Simulation summary

Sn₆S₂SeTe₃ (space group C2/m), (010)-oriented surface, 12.9 Å film by r2SCAN -> ⟨d_NN⟩ 2.764 Å, distance between the top and bottom atomic planes of the slab 11.37 Å, minimum interatomic distance 2.657 Å
CrB-type ZrSi, Zn_{Si} defect, 1 in 12 by PBEsol -> density of states N(E) averaged over approximately E_F ± 0.4 eV 0.347 states/eV per atom
Ni2SiO4 (space group Fd-3m), N substituting for O, 1 in 16 by r2SCAN -> cell parameter a 8.036 Å, avg. dopant–NN distance 1.758 Å, volume change per atom -0.205 %
MgCu2SiSe3Te (space group Cm) by PBEsol (remark: without LO-TO splitting) -> top zone-centre optical mode 391 1/cm